detailed balance with unit sticking on RPBE//rev-vdW-DF2 run on MoOF3_ads on molybdenum (321) (remark: the same calculation in rev-vdW-DF2 missed its lab check on binding energies) finished: lg(k_des/s⁻¹) at T = 200 °C = -17.1, lg(k_des/s⁻¹) at T = 300 °C = -10.7, lg(k_des/s⁻¹) at T = 400 °C = -6.3
detailed balance with unit sticking on optB88-vdW//rev-vdW-DF2 run on MoO2I2 adsorbed on Si-terminated tetragonal MoSi2(112) (remark: the same calculation in rev-vdW-DF2 missed its lab check on binding energies; the surface itself rearranges; some starts fell apart, so it may be short-lived) finished: lg(k_des/s⁻¹) at T = 200 °C = -15.7, lg(k_des/s⁻¹) at T = 300 °C = -9.7, lg(k_des/s⁻¹) at T = 400 °C = -5.6
detailed balance with unit sticking on optB88-vdW//rev-vdW-DF2 run on atomic I adsorbed on Si-terminated tetragonal WSi2(112) (remark: the same calculation in rev-vdW-DF2 missed its lab check on binding energies) finished: lg(k_des/s⁻¹) at T = 200 °C = -15.0, lg(k_des/s⁻¹) at T = 300 °C = -9.9, lg(k_des/s⁻¹) at T = 400 °C = -6.4
detailed balance with unit sticking on r2SCAN+rVV10//rev-vdW-DF2 run on CHCCHCHCCH adsorbed on Ru(10-11) (remark: the same calculation in rev-vdW-DF2 missed its lab check on binding energies) finished: lg(k_des/s⁻¹) at T = 200 °C = -59.5, lg(k_des/s⁻¹) at T = 300 °C = -45.6, lg(k_des/s⁻¹) at T = 400 °C = -35.9
detailed balance with unit sticking on rev-vdW-DF2 run on CH2CCHCCH/NiSi(111) with mixed Ni/Si termination (remark: this method missed its lab check on binding energies) finished: lg(k_des/s⁻¹) at T = 200 °C = -25.7, lg(k_des/s⁻¹) at T = 300 °C = -17.7, lg(k_des/s⁻¹) at T = 400 °C = -12.1
detailed balance with unit sticking on r2SCAN+rVV10//rev-vdW-DF2 run on SiClI3 adsorbed on C49 TiSi2(021) with Si termination (a < c < b setting) (remark: the same calculation in rev-vdW-DF2 missed its lab check on binding energies; some starts fell apart, so it may be short-lived) finished: lg(k_des/s⁻¹) at T = 200 °C = 11.8, lg(k_des/s⁻¹) at T = 300 °C = 12.7, lg(k_des/s⁻¹) at T = 400 °C = 13.3